First-principles data

Crystal	System	Functional	Closest tungsten–aluminum distance, charge state +3 [angstrom]	Closest tungsten–aluminum distance, charge state +2 [angstrom]	Closest tungsten–aluminum distance, charge state +1 [angstrom]	Closest tungsten–aluminum distance, charge state 0 [angstrom]
zinc-blende AlAs	interstitial tungsten	DFT (r2SCAN)	2.66	2.56	2.53	2.52